Computed values

With r2SCAN, we obtain for the La-Ag-In compound La2AgIn (Fm-3m) a Curie temperature of 26 K.